Computed values

[r²SCAN] O2 Po1 (Pbca), element: O: energy of a vacancy of O in a face = 2.72 eV
[DFT-LDA] ScPt5Ge (P4/mmm): mean energy of a set of vacancies = 1.97 eV
[GGA-PBEsol] Al5 Mg1 Nb2 Sc1 Zr1 (R-3m): density = 4.57 g/cm³, energy above competing phases = 55 meV/atom, states at Fermi level = 0.52 per eV per atom
[HSE] Ir1 Mo1 O48 Sr6 Ti5 V11 (P1): theoretical band gap = 2.15 eV
[r²SCAN] (110)-oriented chalcopyrite CuInTe2 surface: surface energy = 0.35 J/m²
[r²SCAN] HgAl2Te4 (I-42m): density = 5.56 g/cm³, energy above competing phases = 13 meV/atom, cohesive energy = 2.85 eV/atom [observed: HgAl2Te4 (defect chalcopyrite, I-4): density = 5.81 g/cm³ (structure assignment uncertain)]
[r²SCAN] (0001)-oriented Mn1 Ni3 O6 surface (R3): surface energy = 1.04 J/m²
[r²SCAN] (112)-oriented Ba1 La2 O5 Zn1 surface (I4/mcm): surface energy = 0.98 J/m²
[r²SCAN] O1 Pb1 (Pnma): bulk modulus = 18 GPa [observed: O1 Pb1 (phase not stated): bulk modulus = 23.1 GPa]
[HSE] C1 Mg4 N4 (P212121): theoretical band gap = 3.53 eV
[r²SCAN] N6 Ta1 Ti4 (C2/m): volume = 10.3 Å³ per atom
[r²SCAN] Nb11 Re1 Si24 (C222): net moment = 0.00 μB per atom